Compound & Symmetry & Case & Theory & Remark & Result & observed \\
\hline
MoZr$_4$Ge$_3$ & P-31m & (11-22) surface plane & r2SCAN & - & work function 3.81 eV & - \\
ZnRbP & Cmce & - & r2SCAN+rVV10 & - & net moment 0.00 μB/atom & - \\
CuAg$_2$PSe$_4$ & Pmn2$_1$ & - & r2SCAN & - & density 5.67 g/cm³; energy above competing phases 23 meV/atom; cohesive energy 3.05 eV/atom & - \\
ZrNbC2 & R-3m & - & r2SCAN & - & shear modulus 198 GPa; Young's modulus 477 GPa & Zr0.5Nb0.5C (alloy, Fm-3m): Young's modulus 451 GPa (before irradiation) \\
CaSb$_2$O$_4$ & C2/m & - & r2SCAN & - & energy of formation -2.02 eV/atom & - \\
MgBa$_2$B$_6$O$_{12}$ & R-3 & - & HSE06 & without LO-TO splitting & top optical phonon 1565 cm-1 & - \\
MgSi$_{16}$O$_{32}$ & P2/m & - & r2SCAN & - & bulk modulus 20 GPa & - \\
Cu2Nb4O11 & P21 & - & r2SCAN+U & - & energy above competing phases 35 meV/atom & - \\
In2TiSe5 & P-1 & - & r2SCAN+rVV10 & - & net moment 0.00 μB/atom & - \\
Be$_2$Ni$_3$Si$_2$ & R-3m & - & r2SCAN & - & resistivity at 300 K of a square wire 8 nm wide in r2SCAN 19.9 μΩ cm & - \\
As$_2$S$_3$ & P6$_3$ & temperature: 600, bands: hse06, carriers: electrons, doping: 21 & perturbation theory (r2SCAN) & - & electronic permittivity, as AMSET was given it 6.3 & - \\
Al$_{28}$Cd$_3$CrSb$_{32}$ & P-43m & - & r2SCAN+rVV10 & - & net moment 0.00 μB/atom & - \\
Sn$_2$Gd$_2$O$_7$ & Fd-3m & temperature: 300 & r2SCAN & - & share of the heat-carrying phonons' scattering that is by four-phonon collisions at 300 K by the Boltzmann equation in r2SCAN 8.4 %; free path beyond which half of the heat is carried at 300 K by the Boltzmann equation in r2SCAN 82.3 nm & - \\
AlHg$_2$CuTe$_4$ & Pmn2$_1$ & - & r2SCAN+rVV10 & - & volume 30.6 Å³/atom & - \\
Pt$_4$La$_3$ & R-3 & - & r2SCAN & - & logarithmic mean energy of the phonons that couple in r2SCAN 7.6 meV; London penetration depth without defects in r2SCAN 96 nm; coherence length without defects in r2SCAN 777 nm; product of λ and the phonons' mean square energy 41 meV² & - \\
YLa$_2$Na & R-3m & - & r2SCAN & - & energy of formation 0.06 eV/atom & - \\
Ti$_3$ON & Imm2 & - & r2SCAN & - & net moment 0.00 μB/atom & - \\
NbYB$_4$ & Pbam & (0 1 0) surface plane & r2SCAN & - & surface energy 2.56 J/m2 & - \\
AlK$_2$OHF$_5$ & P2 & - & r2SCAN+rVV10 & - & bulk modulus 33 GPa & - \\
W$_2$InLaO$_8$ & I-4 & - & r2SCAN & - & theoretical band gap 1.70 eV & - \\
PtPS & Pbcn & - & r2SCAN & - & energy of formation -0.63 eV/atom & - \\
3R-AlCuO$_2$ & - & temperature: 300, grain: 20, mass of: Cu, mass: 254.0 & Boltzmann equation in the hybrid HSE06, with Cu's mass set to 254 & - & share of the lattice thermal conductivity that is tunnelling between modes at 300 K by the Boltzmann equation in HSE06, with one element's mass changed 0.26 %; share of the heat-carrying phonons' scattering that is by four-phonon collisions at 300 K by the Boltzmann equation in HSE06, with one element's mass changed 10.0 %; free path beyond which half of the heat is carried at 300 K by the Boltzmann equation in HSE06, with one element's mass changed 117.8 nm; lattice thermal conductivity along a at 300 K by the Boltzmann equation in HSE06, with one element's mass changed 50.62 W/(m K); lattice thermal conductivity along b at 300 K by the Boltzmann equation in HSE06, with one element's mass changed 50.62 W/(m K); lattice thermal conductivity along c at 300 K by the Boltzmann equation in HSE06, with one element's mass changed 69.93 W/(m K) & - \\
MgNiO2 & I41/amd & - & HSE06 & - & free path beyond which half of the heat is carried at 300 K by the Boltzmann equation in HSE06 395.0 nm; share of the heat-carrying phonons' scattering that is by four-phonon collisions at 300 K by the Boltzmann equation in HSE06 6.1 % & - \\
Bi$_2$InCs$_3$ & Ibam & - & a thermal average over PBEsol's bands (fitted to HSE06's, with spin-orbit coupling) & - & holes' conductivity mass on HSE06's bands 1.246 mₑ & - \\